Computed values

Q: What does DFT-r2SCAN give for a nearest-neighbor Ba_Hf–V_O pair in monoclinic HfO2 [P21/c] (charge -2, on the O site with 3 Hf at 2.04 to 2.14 Å, atom: O with 2 Hf at 1.94 to 2.04 Å and 1 Ba at 2.39 Å, 2.4 Å from the defect) (remark: the vacancy's electrons may be shared out unevenly)?
A: The net Bader charge on O in the ground state is -1.28 e and the O Bader charge variation ΔQ with respect to the perfect lattice is 0.01 e.

Q: What does PW6B95-D3(BJ)//ωB97X-D3(BJ) give for the gas-phase abstraction Rh(MeCp)(chd) + Cl → Rh(cyclo[CH2CHCHCHCHCH])(MeCp) + HCl (chd: 1,3-cyclohexadiene) (remark: the same calculation in ωB97M-V missed its lab check on transition metals' reaction enthalpies)?
A: The enthalpy of reaction at 298 K is -95.4 kJ/mol.

Task: estimate the r²SCAN with half a core hole result for an O atom (neighbours Ga at 1.95 Å (which has 4 O), Ga at 1.99 Å (4 O), Zn at 2.11 Å (5 O), In at 2.33 Å (5 O); 1.64 Å from the defect) at an O vacancy (charge +2; the missing O was bonded to 2 In, 1 Ga and 1 Zn; nearest metals Ga at 1.6 Å, Zn at 1.9 Å, In at 2.5 Å, In at 2.7 Å and In at 3.3 Å) in amorphous In-Ga-Zn oxide (In:Ga:Zn = 2:1:2) (1 eV broadening, energy scale calibrated to ZnO's measured peak) (remark: not checked against measurements; a learned potential made the glass; includes a lasting rearrangement of the glass).
Answer: oxygen K-edge photoabsorption cross section at peak 1 of 2 1.35 Mb and X-ray absorption cross-section σ at the 2nd of 2 O K-edge peaks 0.68 Mb

Q: What does DFT-HSE06 give for Sr_Li in ferroelectric LiNbO3 (remark: the host's gap is unsure; this method missed its lab check)?
A: The (+/0) level relative to the valence band maximum is 4.57 eV and the (+/0) level's depth below the conduction band minimum is 0.56 eV.

Q: What does B2GP-PLYP-D3(BJ)//ωB97X-D3(BJ) give for the gas-phase dissociative ionization e⁻ + Ni(OH)(dmap) → Ni(OH) + dmap⁺ (rearranged) + 2 e⁻ (dmap: 1-dimethylamino-2-propoxo) (remark: not checked against measurements; spin-contaminated; an electronic state is unsure)?
A: The thermodynamic energy threshold E_thr at 0 K is 9.22 eV.

Task: estimate the DFT-r2SCAN result for diffusion of interstitial Ga in hexagonal tantalum nitride TaN [P-6m2] (remark: not checked against measurements).
Answer: barrier to migration parallel to the (001) plane 2.90 eV, Em (3D), upper bound 4.28 eV, dissolution energy of Ga at the rate-limiting saddle point (reference: bulk gallium) 13.50 eV, energy of the true interstitial relative to the lowest-energy configuration, in which it occupies a host site 1.02 eV and Em for the direct interstitial mechanism, solute never residing on a host site 1.90 eV

Q: What does DFT-r2SCAN give for a Zn atom (neighbours O at 1.95, 1.97 and 2.04 Å; H at 1.61 Å; nearest metal Zn at 2.80 Å; 1.61 Å from the defect) at an O vacancy holding two H (charge 0; as two H on metals; the missing O was bonded to 1 In and 2 Zn; nearest metals Zn at 1.9 Å, In at 2.1 Å, Zn at 2.1 Å, Zn at 2.8 Å and Zn at 3.0 Å) in amorphous In-Ga-Zn oxide (In:Ga:Zn = 5:1:6) (remark: such values missed their lab check; a learned potential made the glass; includes a lasting rearrangement of the glass; the sign means little, as η is near 1)?
A: The nuclear quadrupole coupling constant C_Q of ⁶⁷Zn is -15.5 MHz and the electric field gradient asymmetry parameter is 0.95.

Task: estimate the RPBE on rescaled r²SCAN geometries result for a free-standing 0.42 nm diameter [100] nanowire of Nb3Al [Pm-3n] (4 atoms per repeat, as AlNb3) (remark: this method missed its lab check on elements' work functions; counted from a Fermi level inside its gap).
Answer: Φ 3.69 eV

Q: What does DD-PBE0 on HSE06 geometries give for a nearest-neighbor F_O–Li_Ga pair in monoclinic Ga2O3 (charge 0, spin 1/2, on the Ga site with 4 O at a mean 1.84 Å and the O site with 3 Ga at a mean 1.91 Å, about C1 symmetry, nucleus: O with 2 Ga at 1.89 to 2.02 Å and 1 Li at 1.95 Å, with the most spin)?
A: The Fermi contact hyperfine coupling a_iso of ¹⁷O is -59.7 MHz, the ¹⁷O dipolar hyperfine coupling T (A∥ = a_iso + 2T) is -129 MHz, the oxygen-17 quadrupole coupling constant (QCC) is -12.9 MHz and the Voronoi atomic spin population ρ is 0.849 electrons.

Q: What does DFT-r2SCAN give for Ag_C in orthorhombic Si2CN4 [Aea2]?
A: The Q_Bader(Ag), q = +1 is 0.75 e, the Q_Bader(Ag), q = -1 is 0.63 e and the Q_Bader(Ag), q = -3 is 0.38 e.

Q: What does DFT-PBEsol give for a single Mn adatom at a square-microfacet (A-type) step on the Pt(111) surface?
A: The E_step − E_terrace (adatom at the lower step edge) is -1.020 eV.

Task: estimate the HSE06 on r²SCAN+rVV10 geometries result for an unsupported (010) nanosheet comprising 6 cationic layers of orthorhombic Pca21-Hf0.5Zr0.5O2 (alternating hafnium and zirconium planes, polar along c, 1 by 2 cell, both faces bare) (remark: not checked against measurements; it may have no barrier to the lower form; only metastable; the k-mesh can miss a band edge).
Answer: ionization potential (IP) at the face with the higher vacuum level 8.95 eV, surface ionization potential on the side where the vacuum level lies lower 8.11 eV, electron affinity (EA) at the higher-vacuum-level face 3.70 eV and electron affinity χ at the face with the lower vacuum level 2.86 eV

Task: estimate the r²SCAN+rVV10 result for CF2 adsorbed on the clean Ni(100) surface (molecular adsorption, coverage 1.04 nm⁻²) (remark: at best metastable, as a reacted form is lower in r2SCAN+rVV10).
Answer: length of the shortest adsorbate-to-surface C-Ni bond 1.89 angstrom and largest change in carbon-fluorine bond length on adsorption 0.047 angstrom

Q: What does LAK + Landauer transport give for chlorine at a coherent Σ3 (111)[1-10] twin boundary in face-centered cubic rhodium (Rh-site substitution, solute areal density 3.2 nm⁻²) (remark: the same calculation in r2SCAN missed its lab check on pure metals' clean boundaries; may not be converged)?
A: The RA_doped − RA_clean is 0.195 fΩ m², the area-specific resistance is 0.262 fΩ m², the mean electron reflectivity is 36.9 % and the ballistic Landauer conductance per unit area is 1.409 ×10¹⁵ S/m².

Task: estimate the HISS result for Ir_Ti in rutile TiO2 (total magnetization (μB): 2 for q = +1, 1 for q = 0) (remark: depends on the cell's size; such barriers missed their lab check, and real ones can be far lower).
Answer: classical electron capture barrier at charge +1 from the configuration coordinate diagram 0.79 eV and Marcus-theory energy barrier to electron capture, initial charge +1 0.69 eV

Q: What does r²SCAN+rVV10 give for the band of the bend of CH bonded to two C and two Mo (mixed with the C-C stretch of CH bonded to two C and Mo; C-C stretch of CH bonded to two C and two Mo; the 2nd highest in wavenumber of 7 such; one mode per cell) at the reacting site after the step RuCp2 → Ru(C5H5)* + C5H5* on bare molybdenum (110) substrate (in-plane cell area of 1.1 nm²) (remark: such values missed their lab check in r2SCAN+rVV10; the product may have lower forms)?
A: The harmonic frequency ω is 1292 cm^-1.